Calculated properties

DFT-r2SCAN run on chalcopyrite MgSiN2 [I-42d] finished: electronic permittivity by r2SCAN = 4.16
DFT-r2SCAN run on chalcopyrite CuAlS2 [I-42d] finished: electronic permittivity by r2SCAN = 6.00
DFT-r2SCAN run on Ag2MgI4 [I-42m] finished: electronic permittivity by r2SCAN = 3.92
DFT-r2SCAN run on Zn2VN3 [Cmc21] finished: electronic permittivity by r2SCAN = 8.08